Calculated properties

At the HSE06 level, rhombohedral Cd12Zn4TeSe15 (space group R3m) shows a calculated band gap including spin-orbit coupling of 1.49 eV.
At the r2SCAN level, Ca23Hf4MoO32 (space group Cmmm) shows a density ρ of 4.35 g cm⁻³, a formation energy with respect to competing phases of 57 meV atom⁻¹ and a cohesive energy of 6.09 eV atom⁻¹.